{"formula": "montroydite (mercury monoxide)", "xc": "G0W0+BSE", "lowest direct exciton binding energy [eV]": 0.549}
{"formula": "CsSbCl6", "sg": "R-3", "case": "+2.4% biaxial strain in the (0001) plane", "xc": "HSE06+BSE", "lowest direct exciton binding energy [eV]": 2.152, "energy of the lowest optically active exciton [eV]": 1.895}
{"formula": "monoclinic GeTiO4", "sg": "Cc", "case": "-1% (100) biaxial strain", "xc": "G0W0+BSE", "lowest direct exciton binding energy [eV]": 2.110, "energy of the lowest optically active exciton [eV]": 5.334, "589 nm refractive index with excitonic contributions included": 1.713}
{"formula": "YGaF6", "sg": "Fm-3m", "case": "+2% biaxial strain in the (001) plane", "xc": "HSE06+BSE", "lowest direct exciton binding energy [eV]": 2.285, "energy of the lowest optically active exciton [eV]": 6.888, "589 nm refractive index with excitonic contributions included": 1.487}